r²SCAN predicts that Ba2Pd(PO4)2 (C2/m) (remark: without LO-TO splitting) has a highest phonon wavenumber at q = 0 (without LO–TO splitting) of 1128 cm^-1.
r2SCAN with spin–orbit coupling predicts that holes in Ba4AgSb3O12 (Im-3m) (remark: The undoped crystal's own electrons and holes change the coefficient by 10 μV/K or more up to 10¹⁹ per cm³ at 600 K and up to 10²⁰ at 900 K, and the second set's often at heavier doping and lower temperature too. Those values, of which some even have their sign reversed, hang on the gap, and on giving electrons and holes the same relaxation time. r2SCAN usually makes a gap too narrow. HSE06 gives these bands a gap of 1.23 eV) has a S (900 K, doping 1e+18 cm⁻³) of -183 μV K⁻¹, a S (900 K, doping 1e+19 cm⁻³) of -90 μV K⁻¹, a S (900 K, doping 1e+20 cm⁻³) of 324 μV K⁻¹ and a S (900 K, doping 1e+21 cm⁻³) of 183 μV K⁻¹.
r2SCAN with spin–orbit coupling gives electrons in RuAsP (Pmn21) (remark: The undoped crystal's own electrons and holes change the coefficient by 10 μV/K or more up to 10¹⁸ per cm³ at 600 K and up to 10¹⁹ at 900 K, and the second set's often at heavier doping and lower temperature too. Those values, of which some even have their sign reversed, hang on the gap, and on giving electrons and holes the same relaxation time. r2SCAN usually makes a gap too narrow. HSE06 gives these bands a gap of 0.98 eV) a peak thermoelectric power factor per relaxation time at 600 K for a thermopower magnitude of 100 μV/K or more of 26 ×10¹⁰ W/(m K² s).
HSE06 gives trigonal O6SrTeV (#149) an electronic part of the relative permittivity (εel) of 3.66, a refractive index of 1.91, a birefringence of 0.293, a reflectance R (hν < Eg) of 0.098 and an αel of 13.9 Å³ per formula unit.
r²SCAN gives monoclinic Na4P2S6 (#12) an enthalpy of formation of -1.0 eV/atom.
HSE06 with spin–orbit coupling predicts that cubic CRh3Sc (#221) has an intrinsic S at 300 K of -4 μV K⁻¹, an intrinsic S at 600 K of 38 μV K⁻¹ and an intrinsic S at 900 K of 62 μV K⁻¹.
r2SCAN+rVV10 gives hexagonal As2BaCa (#187) a percent change in lattice parameter a per 1% change in volume of 0.32 and a % change in c per 1% change in cell volume of 0.35.
HSE06 with spin–orbit coupling predicts that mobile electrons in triclinic AgH3C5O3S (#2) (remark: The electrons are so heavy that they may hop rather than move in bands, which the calculation assumes) has a peak thermoelectric power factor per relaxation time at 300 K of 4.4 ×10¹⁰ W/(m K² s), a peak thermoelectric power factor per relaxation time at 600 K of 3.6 ×10¹⁰ W/(m K² s) and a peak thermoelectric power factor per relaxation time at 900 K of 2.7 ×10¹⁰ W/(m K² s).
r²SCAN predicts that trigonal AgO6RuTe (#163) (300 K) has a κL,a of 7.8 W m⁻¹ K⁻¹, a lattice thermal conductivity κl in the b direction of 7.8 W m⁻¹ K⁻¹ and a κL along c of 1.8 W m⁻¹ K⁻¹.
r²SCAN gives half-Heusler FeTeTi (remark: signs depend on the cell's orientation) an ionic part of the EO coefficient r41 of 1.20 pm/V.
r²SCAN predicts that tetragonal CoGa3 (#136) has an a-axis plasma energy of 2.5 eV and a plasma frequency ωp along c of 2.6 eV.
HSE06 with spin–orbit coupling predicts that mobile electrons in rhombohedral BiLa3O6 (#148) (remark: The electrons are so heavy that they may hop rather than move in bands, which the calculation assumes) has a S (600 K, doping 1e+18 cm⁻³) of -753 μV K⁻¹, a S (600 K, doping 1e+19 cm⁻³) of -554 μV K⁻¹, a S (600 K, doping 1e+20 cm⁻³) of -355 μV K⁻¹ and a S (600 K, doping 1e+21 cm⁻³) of -144 μV K⁻¹.
r²SCAN predicts that monoclinic O7Si2SrZr (#14) (300 K) has a κL along a in a single 100 nm grain of 2.7 W m⁻¹ K⁻¹, an intragranular κ_lat along the b axis (grain size 100 nm) of 2.0 W m⁻¹ K⁻¹ and an intragranular κ_lat along the c axis (grain size 100 nm) of 2.4 W m⁻¹ K⁻¹.
r²SCAN gives Ga2GeS (I-42d) an ordinary index of refraction no (E ⊥ c) of 3.278 and a refractive index nc (E ∥ c) of 3.436.
r²SCAN gives tetragonal AsAuO4 (#82) (remark: signs depend on the cell's orientation) an electronic contribution to the Pockels coefficient r51 of 3.05 pm/V, an electronic contribution to the Pockels coefficient r41 of -3.72 pm/V, an electronic contribution to the Pockels coefficient r13 of 1.85 pm/V and an electronic contribution to the Pockels coefficient r63 of -2.26 pm/V.
HSE06 with spin–orbit coupling gives holes in K2Pb2Ge2O7 (P-3) a S (300 K, doping 1e+18 cm⁻³) of 682 μV K⁻¹, a S (300 K, doping 1e+19 cm⁻³) of 484 μV K⁻¹, a S (300 K, doping 1e+20 cm⁻³) of 286 μV K⁻¹ and a S (300 K, doping 1e+21 cm⁻³) of 100 μV K⁻¹.